First-principles data

gaseous AlH3(OH2), name: aquatrihydridoaluminium; B2GP-PLYP-D3(BJ)//ωB97X-D3(BJ) (remark: not checked against measurements; the ion is at best metastable); VDE of the anion (dissociated into weakly bound fragments): 1.39 eV
gaseous CF2=C=CF2, name: tetrafluoroallene; ωB97M-V//ωB97X-D3(BJ) (remark: not checked against measurements); VDE (anion): 1.88 eV
gaseous RuF3Cl, name: chlorotrifluororuthenium; PBE0-D3(BJ)//ωB97X-D3(BJ) (remark: not checked against measurements); VDE (anion): 4.48 eV
gaseous MoO(Me-amd)2, name: bis(N,N'-dimethylacetamidinato)oxomolybdenum; ωB97M-V//ωB97X-D3(BJ) (remark: not checked against measurements; the ion is at best metastable); VDE (anion): 0.34 eV